monoclinic ZrO2 (space group P21/c), Sc on Zr's site next to Ta on Zr's site, charge -1, spin 1/2, about C1 symmetry, nucleus: Zr with 7 O at 2.06 to 2.26 Å, 3.47 Å from the atom with the most spin; HSE06 (remark: hardly checked against measurements for such a metal; the isotropic part is numerically unsure by about 3 MHz; the isotropic part lacks core polarization); A(⁹¹Zr) principal value (smallest in magnitude) -4.87 MHz; ⁹¹Zr hyperfine interaction tensor eigenvalue of second-largest magnitude -5.15 MHz; A(⁹¹Zr) principal value (largest in magnitude) -6.54 MHz